DFT results

- AlHBr2* dissociation to AlHBr* + Br* at the (110) surface of molybdenum: optB88-vdW//rev-vdW-DF2 (remark: the same calculation in rev-vdW-DF2 missed its lab check; the saddle is mainly another motion than the bond's breaking) forward activation barrier from the adsorbed reactant 0.04 eV, transition-state energy referenced to the vapour-phase reactant -2.82 eV